Calculated properties

Crystal, Space group, Theory, Remark, Formation energy [eV atom⁻¹]
Pb4S2SeTe, #166, DFT-r2SCAN, -, -0.63
Sr3Au2Ga4, C2/m, DFT-r2SCAN, -, -0.66
Hf4IrAuSi4, #83, DFT-HSE06, doubtful: it includes the strain energy of another functional's geometry, -0.89
Mg2Cd6TeSSe6, P1, MACE-MPA-0 (machine-learned potential), -, -0.76
Ga5ScN6, #25, DFT-PBEsol, -, -0.76
fcc ruthenium monohydride, -, SevenNet-0 (machine-learned potential), -, 0.35
Ti2GeO6, #21, MACE-MPA-0 (machine-learned potential), -, -2.72
RbKSc2As2O, #107, r2SCAN+D3(BJ)-ATM, doubtful: it includes the strain energy of another functional's geometry, -1.74
Fe2IrRh6, #12, MACE-MPA-0 (machine-learned potential), -, -0.01
Ge3C, R-3m, DFT-PBEsol, -, 0.56
La2SeSO2, #36, DFT-PBEsol, -, -2.69
Sr2MgZn, #123, DFT-PBEsol, -, -0.10